Computed values

1. Mg3CdZn4O8 in Pm, neutral Mg vacancy (site 3 of 3), 32-atom cell: DFT (PBE) total spin magnetic moment of the cell 2 μ_B, maximum local spin moment 0.312 μ_B
2. erlichmanite (osmium disulfide), Os_S (q = 0), calculated in a cell of 24 atoms: DFT (LDA) total spin magnetic moment of the cell 0.002 μ_B, maximum local spin moment 0.000 μ_B
3. B2Al3P4As in R3m, No. 160, Si_P (site 2 of 4), 1-in-16 replacement: DFT (PBEsol) (remark: doubtful: the moment doesn't fit the electron count, so bands are partly filled on this k-mesh) total spin magnetic moment of the cell 0.555 μ_B, maximum local spin moment 0.033 μ_B
4. monoclinic indium germanate, N_O (site 2 of 3), N doping level: 14.3%: DFT (PBE) total spin magnetic moment of the cell 1 μ_B
5. InGa2Sb3 in P3m1, No. 156, V_Sb (q = 0) (next to 1 Ga and 3 In), calculated in a cell of 24 atoms: hybrid DFT (HSE06) (remark: doubtful) total spin magnetic moment of the cell 0.493 μ_B, maximum local spin moment 0.043 μ_B
6. cristobalite-like boron phosphate, B_i (q = 0), calculated in a cell of 30 atoms: PW91 total spin magnetic moment of the cell 1 μ_B, maximum local spin moment 0.395 μ_B
7. cubic perovskite cesium cadmium fluoride in Pm-3m, No. 221, O_F, O doping level: 8.33%: DFT (PBE) total spin magnetic moment of the cell 1 μ_B, maximum local spin moment 0.920 μ_B
8. LaAgO2 in P63/mmc, neutral Ag vacancy, 32-atom cell: DFT (PBEsol) (remark: doubtful) total spin magnetic moment of the cell 0.000 μ_B, maximum local spin moment 0.000 μ_B
9. Zr2N2S in P63/mmc, Sb substituting for S, 1 in 8: r²SCAN0 (remark: doubtful) total spin magnetic moment of the cell 0.000 μ_B, maximum local spin moment 0.000 μ_B
10. m-zirconia, H_O (3-fold site), 1-in-16 replacement: DFT (PBEsol) (remark: doubtful) total spin magnetic moment of the cell 0.171 μ_B, maximum local spin moment 0.032 μ_B
11. β-Mn2V2O7 in C2/m, Ti substituting for V, 25% Ti: DFT (r2SCAN) total spin magnetic moment of the cell 19 μ_B, maximum local spin moment 4.421 μ_B
12. CuInF4 in C2/m, No. 12, Sn_In, 1-in-5 replacement: RPBE total spin magnetic moment of the cell 1 μ_B, maximum local spin moment 0.214 μ_B
13. Ba2HfZrO6 in P4/mmm, neutral Zr vacancy, 40-atom cell: DFT (PBEsol) (remark: doubtful) total spin magnetic moment of the cell 0.011 μ_B, maximum local spin moment 0.001 μ_B
14. rutile germanium dioxide in P4_2/mnm, No. 136, F_i (q = 0), calculated in a cell of 24 atoms: DFT (PBE) total spin magnetic moment of the cell 1 μ_B, maximum local spin moment 0.553 μ_B
15. Ca3PI3 in Pm-3m, No. 221, V_I (q = 0), calculated in a cell of 28 atoms: DFT (r2SCAN) total spin magnetic moment of the cell 1 μ_B, maximum local spin moment 0.029 μ_B
16. NaNO2 (sodium nitrite) in Imm2, No. 44, V_O (q = 0), calculated in a cell of 32 atoms: DFT (LDA) total spin magnetic moment of the cell 2 μ_B, maximum local spin moment 1.353 μ_B